[AM05] Pt7Ge [Fm-3m] (remark: doubtful: it includes the strain energy of another functional's geometry): formation energy = -0.15 eV per atom
[DFT-r2SCAN] cubic GaCoIrV [F-43m, cubic]: formation energy = -0.50 eV per atom
[RPA@r2SCAN] cubic YOH [F-43m, cubic] (remark: doubtful: it includes the strain energy of another functional's geometry): formation energy = -2.52 eV per atom
[r2SCAN+rVV10] CuSnBi [R-3m] (remark: doubtful: it includes the strain energy of another functional's geometry): formation energy = 0.11 eV per atom
[rSCAN] cubic InNiRhMg [F-43m, cubic]: formation energy = -0.39 eV per atom
[vdW-DF3-opt1] Sr2Mg2SiGe [Pmc21] (remark: doubtful: it includes the strain energy of another functional's geometry): formation energy = -0.53 eV per atom
[DFT-PBEsol] tetragonal Ni3PtGe2 [P4mm, tetragonal]: formation energy = -0.37 eV per atom
[optB88-vdW] cubic Cd3SbBr3 [Pm-3m, cubic]: formation energy = -0.70 eV per atom
[r2SCAN-L] rhombohedral Be4HgS2Te3 [R3m, rhombohedral] (remark: doubtful: it includes the strain energy of another functional's geometry): formation energy = -0.45 eV per atom
[RPA@r2SCAN] trigonal AlNaS2 [P-3m1, trigonal] (remark: doubtful: it includes the strain energy of another functional's geometry): formation energy = -1.54 eV per atom
[MACE-MPA-0 (machine-learned potential)] tetragonal InBiCu2Se4 [I-42m, tetragonal]: formation energy = -0.31 eV per atom
[DFT-r2SCAN] rhombohedral In2ZnGeO6 [R3, rhombohedral]: formation energy = -1.80 eV per atom